Calculated properties

Crystal; Space group; Theory; Result
MgAg2CaF6; No. 14; r2SCAN meta-GGA; "per-axis rms displacement of Ag atoms from equilibrium at 298 K 0.132 Å; per-axis rms displacement of Ca atoms from equilibrium at 298 K 0.096 Å; per-axis rms displacement of Mg atoms from equilibrium at 298 K 0.090 Å; per-axis rms displacement of F atoms from equilibrium at 298 K 0.138 Å"
HoSeO3F; No. 14; r2SCAN meta-GGA; "per-axis rms displacement of Ho atoms from equilibrium at 298 K 0.072 Å; per-axis rms displacement of Se atoms from equilibrium at 298 K 0.074 Å; per-axis rms displacement of O atoms from equilibrium at 298 K 0.096 Å; per-axis rms displacement of F atoms from equilibrium at 298 K 0.105 Å"
ordered Ga1.5Al0.5O3; No. 2; r2SCAN meta-GGA; "per-axis rms displacement of Ga atoms from equilibrium at 298 K 0.062 Å; per-axis rms displacement of Al atoms from equilibrium at 298 K 0.062 Å; per-axis rms displacement of O atoms from equilibrium at 298 K 0.070 Å"
Ba3SiS5; I4/mcm; r²SCAN+rVV10; "per-axis rms displacement of Ba atoms from equilibrium at 298 K 0.107 Å; per-axis rms displacement of Si atoms from equilibrium at 298 K 0.089 Å; per-axis rms displacement of S atoms from equilibrium at 298 K 0.117 Å"